DFT results

r2SCAN meta-GGA predicts that an In atom (bonded to 5 O at 2.08 to 2.41 Å) in amorphous InGaZnO4 of low density (4.75 g/cm³) (defect-free, quenched sample 8) (remark: such values missed their lab check, which had only other elements; a learned potential made the glass) has a quadrupole coupling C_Q of ¹¹⁵In of -159 MHz and a field-gradient asymmetry η of 0.29.